Simulation summary

## InGaZnO4 in the amorphous state, Ga atom (with a share of the trapped electrons; neighbours O at 1.83, 1.86 and 1.87 Å; nearest metal In at 2.75 Å; 1.43 Å from the defect) at an O vacancy holding one H (charge -1; as H on metal; the missing O was bonded to 1 In, 1 Ga and 1 Zn; nearest metals Ga at 1.4 Å, In at 1.7 Å, Zn at 2.2 Å, Zn at 3.3 Å and In at 3.5 Å)
LAK on r2SCAN geometries results
remark: such values missed their lab check; a learned potential made the glass; metals trap two of the electrons, and in HSE06 such forms are almost never as stable as charge +1
C_Q(⁷¹Ga): -11.0 MHz
electric-field-gradient (EFG) asymmetry η: 0.22